We ran r²SCAN+rVV10 on the reaction PhCOOH → C7H5O2* + H* (PhCOOH = benzoic acid) on a-Si<sub>3</sub>N<sub>4</sub> with 4.3 NH<sub>2</sub>/nm² and 4.3 NH/nm² (cell footprint 1.16 nm²) (remark: its edge-sharing tetrahedra may be unusually reactive; one patch of a glass that a learned potential made; the slab has a lower form) and found that its length of the new O-Si bond in the product is 1.83 Å and its length of the new H-N bond in the product is 1.04 Å.